formula, symmetry, functional, V/N [Å3/atom]
CdInAlO4, Cmcm, DFT (r2SCAN), 12.4